With r2SCAN, we obtain for EuIr2As2 (No. 139) a ΔH_f of -0.72 eV per atom.

With r2SCAN+rVV10, we obtain for ordered Mg0.5Cd0.5Te (No. 160) a ΔH_f of -0.77 eV per atom.

With HSE06, we obtain for LiBaSF (No. 63) a ΔH_f of -2.61 eV per atom.

Calculations on La3ZrSb2As3 (No. 193) with r2SCAN yield a ΔH_f of -1.42 eV per atom.